Simulation summary

monoclinic hafnium oxide, barium–tin complex (Ba(Hf)–Sn(Hf)), charge -1, spin 1/2, about C1 symmetry, nucleus: Hf with 7 O at 1.98 to 2.34 Å, 2.23 Å from the atom with the most spin / HSE / net spin on the atom (in its Voronoi cell) -0.014 electrons / net s spin on the atom (in its PAW sphere) -0.001 electrons / net p spin on the atom (in its PAW sphere) -0.001 electrons / net d spin on the atom (in its PAW sphere) -0.013 electrons